DFT results

| compound | space group | case | functional | result |
|---|---|---|---|---|
| GeSSe | - | free-standing 2D crystal | HSE03 | ionisation energy 5.97 eV |
| AgBiO₂ | P4mm, No. 99 | - | PBE+D3(BJ) | E_f -0.60 eV/atom |